DFT results

## ilmenite-type SnMgO3, (11-20) face, film thickness 8.0 Å
DFT (PBE) results
ionization energy: 6.7 eV

## ordered In0.5Ga0.5P (P3m1, trigonal), (11-20) face, film thickness 8.0 Å
HSE06@PBE results
ionization energy: 5.8 eV